Computed values

| formula | space group | method | result |
|---|---|---|---|
| rhombohedral Au3Pt3La8 | #155 | r2SCAN meta-GGA | Fermi velocity 1.93 10⁵ m/s |
| monoclinic MgI2O4F4 | #12 | r2SCAN meta-GGA | magnetic moment 0.00 μB/atom |
| tetragonal Au2LiBr4 | #111 | r2SCAN, from the Fermi surface | mean plasma frequency 2.03 eV |
| orthorhombic Be2Pt2IrNd | #66 | r2SCAN+rVV10, from the Fermi surface | mean plasma frequency 5.17 eV |